{"formula": "CsOH", "sg": "Pnma", "xc": "at 0 K, the Pockels tensor", "largest clamped Pockels coefficient r [pm/V]": 0.00, "clamped n³r over the permittivity along the field in the best direction [pm/V]": 0.00, "largest clamped n³r [pm/V]": 0.00}